First-principles data

Formula	Method	Remark	Single-path rate of terrace migration by hopping at 25 °C [s⁻¹]	Single-path rate of terrace migration by hopping at 100 °C [s⁻¹]	Single-path rate of terrace migration by hopping at 250 °C [s⁻¹]
adsorbed Ta monomer at a type-B step (triangular microfacet) on Pt(111)	transition-state theory on r2SCAN+rVV10 with PBEsol's prefactor	this method missed its lab check on barriers; the adatom is metastable, as it's lower once it enters or rearranges the surface; the slab's magnetism may be an artefact	4.4e+09	1.6e+10	7.5e+10